Calculated properties

formula, system, functional, remark, result
HBr* → Br* + H* on N-precovered Mo(110) (8.0 N/nm²), surface cell area 1.12 nm², r2SCAN+rVV10//rev-vdW-DF2, not checked against measurements, reaction energy for separately adsorbed reactants and products -1.45 eV
Ru(0001) with a terrace F coverage of 4.0 nm⁻², "etch step *RuF4 + *F → RuF5(g) (the Ru is an adatom, and takes F from the terrace), 1.01 nm² surface cell", RPBE//r2SCAN+rVV10, not checked against measurements; the initial surface has a lower form, "reaction energy to the adsorbed products, before desorption 0.16 eV; reaction energy with the product kept adsorbed in its lowest-energy geometry found 0.06 eV"